Computed values

Task: estimate the DFT (PBEsol) result for Li3Ni3TeO8 (R-3m) (-2.4% (0001) biaxial strain).
Answer: magnetization M 0.3 Bohr magnetons per atom

Q: What does PW91 give for antiperovskite Mn3GaC (Pm-3m) (spins ferromagnetic)?
A: The magnetization M is 1.2 Bohr magnetons per atom.
Experiment gives Mn3GaC (cubic perovskite, Pm-3m) a saturation moment per atom of 0.852 μB (ferromagnetic cubic phase).